| formula | symmetry | case | method | remark | result |
|---|---|---|---|---|---|
| dissociation of adsorbed CH₂OH into adsorbed CHOH and H on O-precovered Ru(0001) (3.9 O atoms per nm²) | - | 1.02 nm² cell | rev-vdW-DF2 | - | C-H bond length in the transition state (breaking bond) 1.60 Å; imaginary frequency of the transition state (magnitude, rigid slab) 806 cm⁻¹; net Bader charge of the adsorbate at the transition state -0.26 e; ZPE(TS) − ZPE(reactant state) -0.15 eV |
| gas-phase dissociative ionization e⁻ + GeCl2(NMe3) → GeCl2 + NMe3⁺ + 2 e⁻ | - | - | r2SCAN-D4//ωB97X-D3(BJ) | not checked against measurements | 0 K thermochemical limit for the reaction 8.64 eV |
| SiH₂Cl₂ adsorbed on the hydroxylated (010) surface of β-Ga₂O₃ bearing 5.8 terminal OH/nm² and 5.8 bridging OH/nm² | - | coverage 0.73 per nm², intact | RPBE-D3//r2SCAN+rVV10 | not checked against measurements; at best metastable, as a reacted form is lower in r2SCAN+rVV10; a bond of the surface opens | binding energy to the surface (negative if bound) -0.48 eV |
| ZrO₂ in the polar orthorhombic Pca2_1 structure with Y replacing 6.25% and Sc replacing 6.25% of the cations, charge-balanced by vacancies on 3.12% of the O sites | - | stress-free, one quasi-random Zr28Y2Sc2O62 cell | r2SCAN+rVV10 | a more distorted form of the stress-free polar phase is lower | cell volume per cation 34.20 Å^3; average anion off-centering along the polar direction, relative to the fluorite sites 0.239 Å |
| free-standing (001) slab of monoclinic (P21/c) Hf₀.₅Zr₀.₅O₂ with 4 cation layers | - | Hf and Zr in alternate planes, in-plane lattice relaxed, with areas as cut, bare | one-shot HSE06 on r2SCAN+rVV10 orbitals and geometries | not checked against measurements; the film left that phase as it relaxed, and what it became depends on the search | surface excess energy per unit area relative to the parent crystal, averaged over both sides 0.933 J/m²; energy with respect to the bulk monoclinic (P21/c) phase 387.5 meV per cation |
| Mo | Im-3m | Al-O pair (Al on Mo's site and interstitial O), 108-site supercell | r2SCAN meta-GGA | not checked against measurements; the interaction reaches far, so further shells and periodic images may matter | binding energy of the lowest-energy configuration found (positive = attractive) 1.092 eV |
| free pair of neutral neon and sulfur atoms | - | lowest electronic state found, relative to the separate atoms | scalar-relativistic r2SCAN | not checked against measurements | interaction energy ΔE_int at 2.4 Å 0.247 eV; interaction energy ΔE_int at 2.6 Å 0.100 eV; interaction energy ΔE_int at 2.8 Å 0.034 eV |
| surface reaction CH₂CCH* + O* ⟶ CHCCH* + OH* on the W(110) slab | - | - | optB88-vdW//rev-vdW-DF2 | not checked against measurements | ΔEr (each adsorbed species calculated separately) 1.18 eV |